Simulation summary

| crystal | symmetry | case | theory | remark | result |
|---|---|---|---|---|---|
| Ge₃S₂Se₂Sn | R3m | Sn_{Ge}⁰ (site 3 of 3), 32-atom supercell, referenced to the pure elements | PET-MAD-S 1.6 (machine-learned potential) | doubtful: it relaxed to a cell whose proportions differ from the given one's by over 8% | formation energy -0.37 eV |
| D019 trinickel aluminide | - | Vac_{Ni}⁰, 24-site supercell | r²SCAN | doubtful | net spin moment of the cell 3.995 μB |